Simulation summary

crystal	symmetry	case	expt.	method	calculated band gap [eV]
tin germanide (SnGe)	Cm	-	-	HSE03	0.00
aluminum nitride (AlN)	P42/mnm	+1% (110) biaxial strain	unstrained AlN (wurtzite, P63mc): band gap = 6.2 eV (300 K, direct)	WC	3.69
La3MgN	P4/mmm	-	-	hybrid DFT (HSE06)	0.00
calcium yttrium sulfide (Ca2YS3)	P-3m1	-	-	mBEEF	0.00
Hg5Se4Te	R3m	-	-	revPBE0	0.00
Li5Ag	P-62m	-	-	HISS+SOC	0.00
Cs2SI2Cl2Br2	Fmmm	-	-	WC	0.98
Mg2Zn4S2Te3Se	C2	-	-	optB88-vdW	1.18
Ru-Pd compound RuPd5	P-62m	uniaxial strain ∥ [11-20]: +3%, transverse dimensions constant	-	DFT (PBEsol)	0.00
neodymium tungsten oxide (Nd2W2O9)	P-1	-	-	r2SCANh	3.68
AgCdSbO4	I-4	in the unit cell of AgZnSbO4	-	HISS	2.69
rhombohedral BaTiO3	R3m	-1.6% uniaxial strain along [1-100]	unstrained BaTiO3 (P4mm): band gap = 3.1 eV (bulk)	LAK	2.74